Simulation summary

a rhombohedral In3Se(10-10) slab in R-3m (slab thickness = 4.5 Å) was studied in LDA, where its E_vac − E_F equals 4.4 eV.

The (110) surface of HfTiTe4 in Imma (8.3 Å film) was studied in HSE06, where its ionisation energy equals 5.3 eV.

tetragonal BaIr2BP in I4mm was studied in vdW-DF-C09, where its electronic density of states near the Fermi level (within about 0.4 eV) equals 0.282 states/eV per atom.

Sulfur at the oxygen position (1-fold site) in rhombohedral silver(I) arsenate (Ag3AsO4) in R3c (1/16 substitution) was studied in rMS-RPBEl (remark: doubtful: it includes the strain energy of another functional's geometry), where its substitution energy equals 0.7 eV.